TiSi2 [Cmcm], Al on Si's site, the lowest of the inequivalent sites, rich limits set by the pure elements or spontaneous vacancies, ignoring other compounds by PBEsol on r²SCAN geometries (remark: not checked against measurements) → solution energy of Al under Ti-rich conditions, relative to bulk Al -0.90 eV, solution energy of Al under Si-rich conditions, relative to bulk Al 0.11 eV
TiB2 [P6/mmm], interstitial Cd by optB86b-vdW on r²SCAN geometries (remark: not checked against measurements; may not be converged with the cell's size; it pushes an atom of B off its site) → solution energy of Cd relative to bulk Cd 12.78 eV
cubic Ni3Si (trinickel silicide) [No. 221], Ga_Ni by PBEsol on r²SCAN geometries (remark: not checked against measurements) → Ga impurity formation energy, referenced to bulk Ga and bulk Ni 0.16 eV
RuTi [Pm-3m], Mn on Ru's site, rich limits set by the pure elements or spontaneous vacancies, ignoring other compounds by optB86b-vdW on r²SCAN geometries (remark: not checked against measurements) → solution energy of Mn under Ru-rich conditions, relative to bulk Mn 0.61 eV, solution energy of Mn under Ti-rich conditions, relative to bulk Mn -0.92 eV